Calculated properties

Within vdW-DF3-opt2, CdInAlSe3Te (P1) (+3.6% uniaxial strain along [100]) is found to have a volume of 28.9 Å³/atom.